Computed values

| crystal | system | theory | remark | shortest distance from the molecule's O to the surface's Mo [Å] | height of the precursor's Ru above the undisturbed layer's top heavy atom [Å] | net Bader charge of the adsorbed molecule [e] |
|---|---|---|---|---|---|---|
| bare Mo(110) | tricarbonyl(trimethylenemethane)ruthenium adsorbed on a full inhibitor layer of ethanol (bound by EtOH → C2H5O* + ½ H2; 5.9 per nm²), less one molecule per cell,, 1.54 nm² cell | r²SCAN+rVV10 | it binds more strongly between the inhibitors; the reference layer relaxed to a lower form | 2.45 | 1.6 | -0.19 |